## NiCr2O4 (Imma)
derived from the RPA on the spins' coupling (on r2SCAN+U's orbitals) results
E$_{FM}$ − E$_{AFM}$ for the lowest antiparallel configuration (RPA): 49 meV per magnetic atom

## trigonal Al$_2$Mo$_4$O$_9$ (aluminum molybdenum oxide) (P-3, No. 147)
derived from the RPA on the spins' coupling (on r2SCAN+U's orbitals) results
E$_{FM}$ − E$_{AFM}$ for the lowest antiparallel configuration (RPA): 680 meV per magnetic atom